Calculated properties

calcium magnesium carbide (CaMgC$_4$) [Cmmm] by r2SCAN meta-GGA -> ω$_{max}$(Γ) of the simulation cell 1989 cm-1